Calculated properties

According to r2SCANh, Sr5Ge2Te2 [Cmce] has a ΔH_f of -1.33 eV per atom.
At the HSE06 level, rhombohedral CuLuO₂ [R-3m] shows a ΔH_f of -2.49 eV per atom.
According to r²SCAN, trigonal TlSc₂B₃ [P-3m1] has a ΔH_f of -0.67 eV per atom.
At the r2SCAN+U level, orthorhombic FeGd₂SbO₇ [Imma] shows a ΔH_f of -2.75 eV per atom.
At the r²SCAN level, tetragonal Sn₉Ru₁₄Ta₅ [I4/mmm] shows a ΔH_f of -0.25 eV per atom.
At the r2SCAN+rVV10 level, hexagonal CuBa₅As₃ [P6₃/mcm] shows a ΔH_f of -1.05 eV per atom.
At the r²SCAN level, orthorhombic HgB₄O₇ [Pmn2₁] shows a ΔH_f of -2.19 eV per atom.
According to r²SCAN, monoclinic Sc₆GeS₅ [C2/m] has a ΔH_f of -1.94 eV per atom.
At the r2SCAN+U level, trigonal MnMgTeO₆ [P312] shows a ΔH_f of -1.88 eV per atom.
According to r²SCAN, hexagonal Al₃MnZr₂ [P6₃/mmc] has a ΔH_f of -0.54 eV per atom.
At the r²SCAN level, rhombohedral Al₁₀Zn₆B [R3m] shows a ΔH_f of 0.09 eV per atom.
According to r²SCAN, In3GaAl4As8 [P-4] has a ΔH_f of -0.51 eV per atom.